aqueous [NiCl(OH)(H2O)4] complex, S = 1 state in an octahedral environment | ωB97M-V/SMD//B3LYP-D4 with no outer waters | Wiberg bond index (WBI) between Ni and Cl 0.22 | WBI of the Ni–O(hydroxide) bond 0.27 | Ni–OH₂ bond order (Wiberg) 0.14